Task: estimate the ωB97M-V/SMD//B3LYP-D4 result for the aqueous cleavage of the Si-O bond of Si(OH)3-OSi(OSiH3)3 (a cluster model of SiO2) by OH⁻ (3 further explicit waters, etchant at 1 mol/L, associative path) (remark: this method missed its lab check).
Answer: gas-phase electronic part of the Gibbs energy barrier at 25 °C 34.6 kJ/mol, continuum solvation part of the Gibbs energy barrier at 25 °C 19.8 kJ/mol, zero-point part of the Gibbs energy barrier at 25 °C -8.9 kJ/mol, thermal enthalpy part of the Gibbs energy barrier at 25 °C -3.8 kJ/mol and entropic (-TΔS) part of the Gibbs energy barrier at 25 °C 10.4 kJ/mol

Task: estimate the ωB97M-V/SMD//B3LYP-D4 result for the SiF<sub>3</sub>-OSi(CH<sub>3</sub>)<sub>3</sub> cluster (model of a silylated oxide or low-k film) undergoing Si-O bond scission by water in aqueous solution (3 further explicit waters, in pure water, associative path) (remark: this method missed its lab check).
Answer: gas-phase electronic part of the Gibbs energy barrier at 25 °C 6.7 kJ/mol, continuum solvation part of the Gibbs energy barrier at 25 °C -20.9 kJ/mol, zero-point part of the Gibbs energy barrier at 25 °C 7.3 kJ/mol, thermal enthalpy part of the Gibbs energy barrier at 25 °C -1.3 kJ/mol and entropic (-TΔS) part of the Gibbs energy barrier at 25 °C 49.3 kJ/mol